First-principles data

RPBE on rescaled r2SCAN geometries gives Br bound to the Ta vacancy in trigonal Ta₂N (#162) (remark: not checked against measurements; the lowest interstitial has a host atom off its site, which may take a high barrier to reach; in the undisturbed crystal it would dissolve less, bind to vacancies more strongly and perhaps move faster; the small cell strains the interstitial, raising its energy) a log10 of the vacancies per host atom needed to trap half of the Br (100 °C) of -75.9, a log10 of the vacancies per host atom needed to trap half of the Br (400 °C) of -42.1 and a log10 of the vacancies per host atom needed to trap half of the Br (800 °C) of -26.5.